First-principles data

The reaction O-[C4H12NSi]* + Ru(dmpd)2 → O-Ru(dmpd)* + [C4H12NSi]dmpd (Ru(dmpd)2 = bis(2,4-dimethylpentadienyl)ruthenium) at a full inhibitor layer of bis(dimethylamino)dimethylsilane (bound by SiMe2(NMe2)2 + H* → SiC4H12N* + C2H7N; 0.7 per nm²) on SiOCH model surface of methylated a-SiO₂ (2.8 Si-CH₃/nm², 1.4 OH/nm²) (1.45 nm² surface unit cell, gas-phase pressure of 10 Pa) was studied in transition-state theory on HSE06-D3(BJ)//r²SCAN+rVV10 (remark: not checked against measurements; from a constrained structure, not a true saddle; one patch of a glass that a learned potential made; the final products' energy is unknown; the slab may have a lower form; with estimated vibrations), where its log10 of the site-normalised net rate (s⁻¹) at 150 °C, parallel reactions not considered equals -53.0, its log10 of the site-normalised net rate (s⁻¹) at 250 °C, parallel reactions not considered equals -43.0 and its log10 of the site-normalised net rate (s⁻¹) at 350 °C, parallel reactions not considered equals -36.2.

The reaction [C2H3O2]* + HfCp2Me2 → Me* + [C2H3O2]Hf(C5H5)2Me* (HfCp2Me2 = bis(cyclopentadienyl)dimethylhafnium) at a full inhibitor layer of acetic acid (bound by AcOH + OH* → C2H3O2* + H2O; 6.7 per nm²), less one molecule per cell, on amorphous HfO₂ with 6.7 OH/nm² (1.19 nm² surface unit cell, gas-phase pressure of 10 Pa) was studied in transition-state theory on HSE06-D3(BJ)//r²SCAN+rVV10 (remark: not checked against measurements; an unconfirmed saddle; one patch of a glass that a learned potential made; the product can fall back, so it assumes a further step that takes 1 s; with estimated vibrations), where its log10 of the site-normalised net rate (s⁻¹) at 150 °C, parallel reactions not considered equals -22.6, its log10 of the site-normalised net rate (s⁻¹) at 250 °C, parallel reactions not considered equals -21.2 and its log10 of the site-normalised net rate (s⁻¹) at 350 °C, parallel reactions not considered equals -20.3.

The reaction Ru(EtCp)2 → C14H17Ru* + H* (by C-H scission; Ru(EtCp)2 = bis(ethylcyclopentadienyl)ruthenium) at a full inhibitor layer of diethyl disulfide (bound by Et2S2 → 2 C2H5S*; 2.5 per nm²), less one molecule per cell, on bare Ru(0001) surface (1.57 nm² surface unit cell, gas-phase pressure of 10 Pa) was studied in transition-state theory on optB88-vdW//r²SCAN+rVV10 (remark: not checked against measurements; assumes that the H is carried off; with estimated vibrations), where its log10 of the site-normalised net rate (s⁻¹) at 150 °C, parallel reactions not considered equals 4.2, its log10 of the site-normalised net rate (s⁻¹) at 250 °C, parallel reactions not considered equals 4.1 and its log10 of the site-normalised net rate (s⁻¹) at 350 °C, parallel reactions not considered equals 4.1.

The reaction [C4H11O3P]* + Mo(CO)6 → [C4H11O3P]Mo(CO)5* + CO at a full inhibitor layer of butylphosphonic acid (bound by BuPO3H2 → PC4H10O3* + ½ H2; 5.4 per nm²) on bare W(110) surface (1.48 nm² surface unit cell, gas-phase pressure of 10 Pa) was studied in transition-state theory on rev-vdW-DF2//r²SCAN+rVV10 (remark: not checked against measurements; from a constrained structure, not a true saddle; the final products' energy is unknown; with estimated vibrations), where its log10 of the site-normalised net rate (s⁻¹) at 150 °C, parallel reactions not considered equals -64.0, its log10 of the site-normalised net rate (s⁻¹) at 250 °C, parallel reactions not considered equals -52.3 and its log10 of the site-normalised net rate (s⁻¹) at 350 °C, parallel reactions not considered equals -44.3.

The reaction Ru(dmbd)(CO)2* + H2 → Ru(dmbd)(CO)2(H2) (which leaves the surface) on amorphous Al₂O₃ with 7.2 OH sites per square nanometer on which Ru(dmbd)(CO)₃ has released CO to leave adsorbed Ru(dmbd)(CO)₂ (1.11 nm² surface unit cell, gas-phase pressure of 10 Pa) was studied in transition-state theory on r²SCAN+rVV10 (remark: not checked against measurements; one patch of a glass that a learned potential made; the slab has a lower form), where its log10 of the site-normalised net rate (s⁻¹) at 150 °C, parallel reactions not considered equals -4.2, its log10 of the site-normalised net rate (s⁻¹) at 250 °C, parallel reactions not considered equals -2.6, its log10 of the site-normalised net rate (s⁻¹) at 350 °C, parallel reactions not considered equals -1.5 and its log10 of the site-normalised net rate (s⁻¹) at 450 °C, parallel reactions not considered equals -0.7.

The reaction N-[C4H8O]* + RuCp2 → N-Ru(C5H5)* + [C4H8O]C5H5* (RuCp2 = bis(cyclopentadienyl)ruthenium) at a full inhibitor layer of butanal (bound by butanal → C4H8O*; 0.9 per nm²) on NH₂/NH-terminated amorphous Si₃N₄ (4.3 NH₂/nm², 4.3 NH/nm²) (1.16 nm² surface unit cell, gas-phase pressure of 10 Pa) was studied in transition-state theory on optB88-vdW//r²SCAN+rVV10 (remark: not checked against measurements; a higher saddle may lie on the way; from a constrained structure, not a true saddle; its edge-sharing tetrahedra may be unusually reactive; one patch of a glass that a learned potential made; the product can fall back, so it assumes a further step that takes 1 s; the slab has a lower form; with estimated vibrations), where its log10 of the site-normalised net rate (s⁻¹) at 150 °C, parallel reactions not considered equals -32.2, its log10 of the site-normalised net rate (s⁻¹) at 250 °C, parallel reactions not considered equals -27.0 and its log10 of the site-normalised net rate (s⁻¹) at 350 °C, parallel reactions not considered equals -24.8.